First-principles data

crystal  space group  method  formation enthalpy [eV per atom]
AlCs5H8  I-4  r²SCAN+rVV10  -0.23